Ho4RhCd (F-43m, #216); r2SCAN; Drude plasma frequency 1.61 eV; root mean square (RMS) electron velocity on the Fermi surface 1.77 ×10⁵ m/s; interconnect figure of merit ρλ 37.2 ×10⁻¹⁶ Ω m²